* θ-TaN in No. 187, (0001)-plane biaxial strain: +0.5%: PBEsol lowest optical phonon at the zone centre (negative if imaginary) 526.6 cm⁻¹
* Ga2InLuO6 in No. 164: SevenNet-l3i5 (machine-learned potential) elastic constant C44 94.56 GPa, Poisson's ratio (Hill average) 0.309, longitudinal speed of sound in a polycrystal 6.049 km/s, transverse speed of sound in a polycrystal 3.181 km/s, elastic Debye temperature 461.8 K
* ZrTiSr2O6 in No. 123, lattice fixed to that of Ca2TiZrO6: r2SCAN computed smallest direct gap 3.017 eV
* ZrAl2SrO6 in No. 121: rigid-ion Morse (force field) volume 10 Å³/atom